Simulation summary

1. Ga4 Nb1 Ni5 (P4/mmm): r²SCAN ⟨q_Bader⟩(Nb) 0.87 e, ⟨q_Bader⟩(Ni) -0.44 e, ⟨q_Bader⟩(Ga) 0.33 e
2. α-Li2ZnGeS4: r2SCAN with spin–orbit coupling r2SCAN-calculated gap including spin-orbit effects 3.16 eV [lab value: Li2ZnGeS4 (α, orthorhombic): band gap = 4.07 eV]
3. O6 Pb2 Sb1 Y1 (Fm-3m): r²SCAN Pb 6s PDOS per atom integrated over occupied states 1.9, normalized first moment of the occupied Pb 6s projected density of states about the VBM -6.11 eV, Pb 6p PDOS per atom integrated over occupied states 0.9, normalized first moment of the occupied Pb 6p projected density of states about the VBM -2.48 eV, Y 4d PDOS per atom integrated over occupied states 1.3, normalized first moment of the occupied Y 4d projected density of states about the VBM -3.10 eV
4. Ca1 La1 Ni10 (Pmmm): r²SCAN Ca magnetic moment -0.05 Bohr magnetons, La magnetic moment -0.09 Bohr magnetons
5. Mg3 Pt2 Sn2 (P63/mmc): r²SCAN DOS at EF 0.29 per eV per atom
6. Ge2 Hg1 S4 (I4/m): r2SCAN+rVV10 cell volume per atom 26.8 Å3/atom
7. Ag2 Ba1 F8 (I-4): HSE06 calculated bandgap 3.95 eV
8. Ba2SiTe4 (P21/m): r2SCAN+rVV10 B/G ratio 2.22, longitudinal wave velocity 2.85 km s⁻¹, transverse wave speed cT 1.51 km s⁻¹, average sound velocity 1.69 km s⁻¹, θ_Debye 151 K, minimum lattice thermal conductivity κ_min 0.29 W/m·K
9. Ge1 K1 Te3 V1 (P21/m): r2SCAN+rVV10 normalized first moment of the occupied V 3d projected density of states about the VBM -1.67 eV, Te 5s PDOS per atom integrated over occupied states 1.8, normalized first moment of the occupied Te 5s projected density of states about the VBM -11.24 eV, Te 5p PDOS per atom integrated over occupied states 4.5, normalized first moment of the occupied Te 5p projected density of states about the VBM -2.75 eV
10. C3 Mn2 Ti2 (C2/m): r²SCAN net magnetic moment μ 0.00 μ_B/atom
11. Ag2CdSiSe2S2 (Fmm2): r²SCAN second-order elastic constant C44 15.2 GPa, second-order elastic constant C55 21.4 GPa, second-order elastic constant C66 10.1 GPa
12. CaMg7 (P-6m2): r²SCAN calcium 3d density of states at the Fermi energy per eV per calcium atom 0.83
13. K2TiMo3O12 (R-3m): r²SCAN average Bader volume per K atom 23.8 Å^3, average Bader volume per Ti atom 6.7 Å^3, average Bader volume per Mo atom 8.4 Å^3, average Bader volume per O atom 15.2 Å^3
14. Cu2 Ni4 Zn1 (C2/m): r²SCAN nickel 3d density of states at the Fermi energy per eV per nickel atom 1.00, copper 3d density of states at the Fermi energy per eV per copper atom 0.15, zinc 3d density of states at the Fermi energy per eV per zinc atom 0.012
15. Sc2 Zn5 Zr1 (I4/mmm): r²SCAN average Bader volume per Sc atom 12.2 Å^3, average Bader volume per Zr atom 15.7 Å^3, average Bader volume per Zn atom 19.4 Å^3
16. Ir8 La3 Sc1 (R3m): r²SCAN La 5d PDOS per atom integrated over occupied states 2.3, mean energy of the filled lanthanum 5d states measured from the Fermi level -3.12 eV, La 4f PDOS per atom integrated over occupied states 0.3, mean energy of the filled lanthanum 4f states measured from the Fermi level -2.06 eV, Sc 3d PDOS per atom integrated over occupied states 1.7, mean energy of the filled scandium 3d states measured from the Fermi level -2.51 eV
17. Y3Ni8Ga (R3m): r²SCAN perceptual lightness L* 80, CIELAB a* 1, colour coordinate b* 5, C* value in CIELAB color space 5
18. Cl6 Pu1 Rb2 (Cmc21): r2SCAN+U VBM offset between the two spin channels 0.43 eV, fully spin-polarised energy range at the bottom of the conduction band 1.08 eV
19. Al1 Fe8 Sc3 (R3m): r²SCAN scandium 3d density of states at the Fermi energy per eV per scandium atom 0.38, iron 3d density of states at the Fermi energy per eV per iron atom 0.51, aluminum 3p density of states at the Fermi energy per eV per aluminum atom 0.29
20. Cr1 Rh6 W1 (P-6m2): r²SCAN slope of ln(magnetic moment) vs. ln(volume) 1.63, inverse volume compressibility 271 GPa
21. Cl6 Co1 Na1 Ru1 (C2): r2SCAN+U average Bader volume per Na atom 9.7 Å^3, average Bader volume per Co atom 10.6 Å^3, average Bader volume per Ru atom 13.5 Å^3, average Bader volume per Cl atom 28.5 Å^3
22. O7 Sn1 Ti2 Zn2 (Cmc21), Mössbauer hyperfine parameters of 119Sn: r²SCAN δIS (Sn, rel. to CaSnO3 or SnO2) 3.55 mm/s, Sn quadrupole splitting 1.35 mm/s, Vzz at the Sn nucleus -16.0 ×10²¹ V/m², EFG asymmetry parameter η at the Sn site 0.27
23. Nb3 O24 Sc11 (P1): r²SCAN second-order elastic constant C11 275 GPa, second-order elastic constant C12 149 GPa, second-order elastic constant C13 146 GPa, second-order elastic constant C22 233 GPa, second-order elastic constant C23 137 GPa, second-order elastic constant C33 284 GPa
24. Ag2 Mn1 P2 S6 (C2/c): r2SCAN+rVV10 shifted to the HSE06 gap optical absorption edge at 1 μm⁻¹ (direct transitions only) 3.47 eV, calculated offset of the absorption onset above the band gap 0.21 eV, optical absorption edge at 10 μm⁻¹ (direct transitions only) 3.93 eV, optical absorption coefficient for vertical transitions at a wavelength of 589 nm 0.00 per μm, limiting efficiency of a 0.5-micrometre-thick solar cell based on the direct absorption spectrum 1.5 %
25. Ge4 Nb3 Tb2 (Pnma): r²SCAN ⟨q_Bader⟩(Tb) 1.44 e, ⟨q_Bader⟩(Nb) 0.77 e, ⟨q_Bader⟩(Ge) -1.30 e
26. Ge4 Hf1 Sc1 (Amm2): r²SCAN Vzz at the Sc nucleus -0.76 ×10²¹ V/m², EFG asymmetry parameter η at the Sc site 0.81, modulus of the scandium nuclear quadrupole coupling e²Qq/h 4.04 MHz, highest pure quadrupole resonance frequency of scandium 0.806 MHz, Vzz at the Hf nucleus -3.29 ×10²¹ V/m², EFG asymmetry parameter η at the Hf site 0.29
27. Hf2 Mg1 Rh4 Sn1 (R-3m): r²SCAN cell volume per atom 16.4 Å3/atom
28. LiCaUS4 (Imma): r2SCAN+rVV10 ΔE_hull 61 meV per atom, cohesive energy 4.94 eV/atom, ρ_calc 3.94 g/cm3, formation energy E_f calculated with spin–orbit coupling (SOC) -1.793 eV/atom
29. Ca3 Ga1 Si3 (Imm2): r²SCAN plasma frequency ωp 2.91 eV, √⟨v_F²⟩ 4.37 ×10⁵ m/s, interconnect figure of merit ρλ 27.9 ×10⁻¹⁶ Ω m², lowest plasma frequency ωp 1.64 eV, largest intraband plasma frequency 3.98 eV, ρλ along the most favorable axis 15.4 ×10⁻¹⁶ Ω m²
30. tungsten(IV) selenide (P-6m2): r2SCAN+rVV10 in-plane (ab) electron effective mass 0.63 m_0, c-axis electron effective mass 0.50 m_0
31. Au1 Mg2 Rh1 (Fm-3m): r²SCAN real part ε1 of the complex permittivity for 633 nm light -7.7, imaginary part of the dielectric function at 633 nm 10
32. Pd9AuZn2 (P4/mmm): r²SCAN palladium 4d density of states at the Fermi energy per eV per palladium atom 1.07, gold 5d density of states at the Fermi energy per eV per gold atom 0.14, zinc 3d density of states at the Fermi energy per eV per zinc atom 0.008